{"compound": "ZnBe2S3 (100) surface", "space_group": "#43", "method": "DFT (r2SCAN)", "valence band maximum below the vacuum level [eV]": 6.6}
{"compound": "ordered Ba0.5Ca0.5MgPF (104) surface", "space_group": "#129", "method": "DFT (r2SCAN)", "valence band maximum below the vacuum level [eV]": 3.7}